Q: What does r²SCAN+U+rVV10 give for Br6CrCs2Pb [I4/mmm]?
A: The main component Vzz of the EFG tensor at Cs is -0.62 ×10²¹ V/m², the asymmetry parameter η of the Cs EFG tensor is 0.00, the abs(CQ) for Cs is 0.052 MHz, the highest nuclear quadrupole resonance frequency of cesium is 0.011 MHz, the main component Vzz of the EFG tensor at Pb is 15.2 ×10²¹ V/m² and the asymmetry parameter η of the Pb EFG tensor is 0.00.

Task: estimate the r2SCAN result for Rh3Sc2Sn [P-3m1].
Answer: relative change in magnetic moment per unit volumetric strain, (dM/M)/(dV/V) 6.74 and bulk modulus of elasticity 163 GPa